DFT results

## CoPt2(110) surface (I4_1/amd, No. 141), 5.4 Å thick film
r²SCAN results
WF: 5.1 eV